DFT results

Compound	Space group	System	Method	Remark	Result
RuYPO	P4/nmm, tetragonal	-	DFT-r2SCAN	-	density of electronic states g(E) within roughly 0.2 eV on either side of the Fermi level 0.279 states/eV per atom
MoZr$_7$	P4/mmm, tetragonal	-	DFT-PBEsol	-	density of electronic states g(E) within roughly 0.2 eV on either side of the Fermi level 1.553 states/eV per atom
AgPd$_2$Sc$_3$	P4/mmm, tetragonal	-	DFT-HSE06	-	density of electronic states g(E) within roughly 0.2 eV on either side of the Fermi level 0.467 states/eV per atom
Pt$_8$Ti	I4/mmm, tetragonal	[110] axis strained uniaxially by -1%	DFT-PBEsol	-	density of electronic states g(E) within roughly 0.2 eV on either side of the Fermi level 0.907 states/eV per atom; strain energy 0.953 meV atom⁻¹; stress along the uniaxial loading direction (positive for tension) -2.039 GPa
Cu$_3$Mo$_4$	Fmmm, orthorhombic	-	r2SCAN+SOC	-	density of electronic states g(E) within roughly 0.2 eV on either side of the Fermi level 0.620 states/eV per atom
CrC	I4$_1$/amd, tetragonal	using the CrB cell parameters	DFT-r2SCAN	doubtful: a control may not isolate what it is meant to, or may not be quite as described	density of electronic states g(E) within roughly 0.2 eV on either side of the Fermi level 0.583 states/eV per atom; spin polarisation near the Fermi level 0.33 %; highest spin moment of any atom 1.906 μB
TaCuSi	P63/mmc	-	DFT-r2SCAN	-	density of electronic states g(E) within roughly 0.2 eV on either side of the Fermi level 0.281 states/eV per atom; arithmetic mean of the Voigt and Reuss shear moduli 103.0 GPa; E$_{Hill}$ 264.2 GPa; elastic stiffness coefficient c$_{11}$ 353.3 GPa; elastic stiffness coefficient c$_{12}$ 158.4 GPa; elastic stiffness coefficient c$_{13}$ 143.4 GPa
WNbZr	Imma, orthorhombic	using the ZrVW cell parameters	LAK	-	density of electronic states g(E) within roughly 0.2 eV on either side of the Fermi level 0.839 states/eV per atom
TiVCr2N4	Pmm2	at 1.5 GPa	DFT-PBEsol	doubtful	density of electronic states g(E) within roughly 0.2 eV on either side of the Fermi level 0.448 states/eV per atom; spin polarisation near the Fermi level -44.28 %; highest spin moment of any atom 2.157 μB
PdNiSn2	P4mm	+3% biaxial strain in the (001) plane	DFT-PBEsol	-	density of electronic states g(E) within roughly 0.2 eV on either side of the Fermi level 0.413 states/eV per atom; Fermi-surface average of v$_F$ 5.632 10⁵ m/s; strain energy 19.12 meV atom⁻¹; ⟨σ$_∥$⟩ (tension positive) 5.519 GPa
Fe$_2$RuTi	P4/mmm, tetragonal	using the VRuFe$_2$ cell parameters	revTPSS	-	density of electronic states g(E) within roughly 0.2 eV on either side of the Fermi level 1.118 states/eV per atom; Fermi-surface average of v$_F$ 3.134 10⁵ m/s; spin polarisation near the Fermi level -30.99 %; highest spin moment of any atom 1.494 μB
YRu3B2	P6/mmm, #191	lattice fixed to that of URu3B2	DFT-r2SCAN	-	density of electronic states g(E) within roughly 0.2 eV on either side of the Fermi level 0.608 states/eV per atom
Al$_5$Cr	P$\bar{6}$2m, hexagonal	-	PBEsol+SOC	-	density of electronic states g(E) within roughly 0.2 eV on either side of the Fermi level 0.790 states/eV per atom; highest spin moment of any atom 1.098 μB; largest magnitude of the atomic orbital moment μ$_L$ 0.022 μB
PbSiGe$_2$	Amm2, orthorhombic	-	DFT-HSE06	-	density of electronic states g(E) within roughly 0.2 eV on either side of the Fermi level 0.037 states/eV per atom
NiPdCo$_2$Pt$_4$	Amm2, orthorhombic	-	DFT-HSE06	-	density of electronic states g(E) within roughly 0.2 eV on either side of the Fermi level 0.402 states/eV per atom; spin polarisation near the Fermi level -20.01 %; highest spin moment of any atom 2.446 μB
Rh$_5$Hf	Cmmm, orthorhombic	-	vdW-DF-cx	-	density of electronic states g(E) within roughly 0.2 eV on either side of the Fermi level 1.164 states/eV per atom